First-principles data

At the PET-OMAD-S (machine-learned potential) level, GaSH (P-6m2) shows a volume of 12 Å³ per atom. According to PET-OMAD-S (machine-learned potential), Al2GaZnCd (I4mm) has a volume of 18 Å³ per atom. According to rVV10, Ba2TeBr2 (R-3m) has a volume of 42 Å³ per atom. At the HISS level, Al2Pt2VTa (P-4m2) shows a volume of 17 Å³ per atom. According to HSE06, ordered Ba2Al0.5Ga0.5Te4 (Pm) has a volume of 37 Å³ per atom. According to LDA, Ti2Nb (Fd-3m) (remark: doubtful) has a volume of 16 Å³ per atom. At the MS1 level, ordered PbS0.2Se0.2Te0.6 (R3m) shows a volume of 32 Å³ per atom. At the mBEEF level, Ir3Re (P63/mmc) shows a volume of 14 Å³ per atom. According to r2SCAN, Tl2MgSiTe4 (I-42m) has a volume of 32 Å³ per atom. According to rev-vdW-DF2, ordered Zr0.5Ti0.5S2 (P-3m1) (-1.5% (0001) biaxial strain) has a volume of 20 Å³ per atom. According to Stillinger-Weber (force field), Zn8S3Se5 (R3m) has a volume of 22 Å³ per atom. According to r2SCAN, SnHgCdMgO4 (Cm) has a volume of 15 Å³ per atom. At the r²SCAN+rVV10 level, PtSnSe4 (Imma) shows a volume of 25 Å³ per atom. According to PET-OMAD-S (machine-learned potential), TiSi3O8 (P2/m) has a volume of 8 Å³ per atom. At the MACE-MPA-0 (machine-learned potential) level, Ca4PCl5 (C2/m) (-2% uniaxial strain along [100]) shows a volume of 28 Å³ per atom. According to r²SCAN+D3(BJ), Co3FeS4 (I-42m) (remark: doubtful) has a volume of 17 Å³ per atom.